Simulation summary

We ran HSE06 on BiCuTeO6 (space group Pc) and found that its calculated band gap is 0.43 eV. We ran r2SCAN shifted to the HSE06 gap on CeIrH6 (space group R-3m) and found that its refractive index at long wavelengths is 2.26, its electronic permittivity is 5.10, its refractive index at 589 nm is 2.31, its birefringence at long wavelengths is 0.026, its birefringence at 589 nm is 0.031 and its Abbe number is 32. We ran r2SCAN+rVV10 on the Mössbauer hyperfine parameters of 193Ir in Ag3IrCl8 (space group C222) and found that its isomer shift against Ir metal (Ir) is -1.42 mm/s. When C10H9CdNO8 (space group P-1) is calculated with r2SCAN+rVV10, the shear modulus is 8.5 GPa, the Young's modulus is 22.0 GPa, the Poisson ratio is 0.30, the density is 2.26 g/cm³, the hydrostatic bulk modulus is 14.6 GPa and the universal anisotropy index is 4.6. We ran r²SCAN on Ti6CoSb2 (space group P-62m) and found that its states at Fermi level with spin-orbit coupling is 0.58 per eV per atom. When Cr2P4O13 (space group P21/c) is calculated with HSE06, the sizes of the largest moments within atomic spheres (Cr) is 2.44 μB. We ran r2SCAN+rVV10 on AgAl4Te7 (space group Pmn21) and found that its states at the Fermi level is 0.087 per eV per atom. We ran r²SCAN on Y4Pd15In (space group P4/mmm) and found that its absorption of a small sphere in water (400 to 700 nm) is 9.9 μm²/μm³ and its absorption of a small sphere in water (700 to 1350 nm) is 6.7 μm²/μm³.